DFT results

Task: estimate the DFT (PBEsol) result for a neutral H_i center in tetragonal SrIn6Ga2 in P4/mmm (36-atom cell, chemical potentials of the pure elements).
Answer: defect formation enthalpy ΔHf 0.57 eV

Task: estimate the DFT-LDA result for a neutral V_Zn center (site 5 of 5) in rhombohedral Zn5Se3Te2 in R3m (40-atom cell, chemical potentials of the pure elements) (remark: doubtful: it includes the strain energy of another functional's geometry).
Answer: defect formation enthalpy ΔHf 2.67 eV